Computed values

When CsVAs2 (Fd-3m) is calculated with PBEsol, the bulk modulus is 42 GPa. We ran r2SCAN on LiPd2Cu9 (P-3m1) and found that its bulk modulus is 145 GPa. When Zr6CO5 (P4/mmm) is calculated with PBEsol, the bulk modulus is 189 GPa. We ran MACE-MPA-0 (machine-learned potential) on TaTiSiC3 (P3m1) and found that its bulk modulus is 157 GPa. We ran PET-OMat-S (machine-learned potential) on La2MnO4 (I4/mmm) (remark: not the ground state) and found that its bulk modulus is 118 GPa. We ran PBEsol on Ti5Ir (Cmmm) and found that its bulk modulus is 147 GPa. We ran PBEsol on ZrCo2Sb2 (I4/mmm) and found that its bulk modulus is 136 GPa. We ran HSE06 on Ta5Ru3 (Cmmm) and found that its bulk modulus is 263 GPa. When CaAg4Sb2 (R-3m) is calculated with r2SCAN, the bulk modulus is 60 GPa. When CsNaS (P-6m2) is calculated with PET-OMAD-S (machine-learned potential), the bulk modulus is 21 GPa. When ScRuRh2B (P4/mmm) is calculated with PBEsol, the bulk modulus is 223 GPa. When CdSnPAs (I212121) is calculated with PBEsol, the bulk modulus is 59 GPa. We ran HSE06 on Al4NPAs2 (P-42m) and found that its bulk modulus is 100 GPa. We ran PET-OMAD-S (machine-learned potential) on pyrite platinum diphosphide and found that its bulk modulus is 171 GPa. When InNiSn (P42/mmc) is calculated with PET-OMat-S (machine-learned potential), the bulk modulus is 75 GPa. When PbSi7 (Cmm2) is calculated with r2SCAN, the bulk modulus is 75 GPa. When In2Ga2Al3As7 (R3m) is calculated with PBEsol, the bulk modulus is 66 GPa. When Hf2TiSe4Te2 (P3m1) is calculated with rVV10, the bulk modulus is 33 GPa. When ZrAuAl (P-6m2) is calculated with PBEsol, the bulk modulus is 138 GPa. We ran PBEsol on InGaAlBAs2N2 (P1) and found that its bulk modulus is 77 GPa. We ran PET-OMat-S (machine-learned potential) on ordered Hf0.5Ti0.5Ir (Imma) and found that its bulk modulus is 195 GPa. We ran PET-MAD-S 1.6 (machine-learned potential) on CsK2BiF6 (R3) and found that its bulk modulus is 26 GPa. When ordered Hf0.5Ti1.5GeC3 (P3m1) is calculated with PBEsol, the bulk modulus is 167 GPa. We ran HSE06 on TiRhPdAg (Pmmm) and found that its bulk modulus is 188 GPa. When TiPtSi (P-62m) is calculated with r2SCAN, the bulk modulus is 203 GPa. When CaSnSSe (Pmm2) is calculated with PET-OMAD-S (machine-learned potential), the bulk modulus is 44 GPa. When Mg2Sc2Ag3 (R-3m) is calculated with PET-MAD-S 1.6 (machine-learned potential), the bulk modulus is 56 GPa. We ran r2SCAN on Cd2AgAlTe4 (I-42m) and found that its bulk modulus is 44 GPa. When TaRhNiMn (I-4m2) is calculated with MACE-MPA-0 (machine-learned potential) (remark: not the ground state), the bulk modulus is 179 GPa. We ran PBEsol on NbV2Zn3 (C2/m) and found that its bulk modulus is 159 GPa. When ordered Al0.75Ga0.25O (C2) is calculated with PBEsol, the bulk modulus is 100 GPa. We ran PBEsol on ordered In0.125Ga0.625Al0.25As (R3m) and found that its bulk modulus is 68 GPa.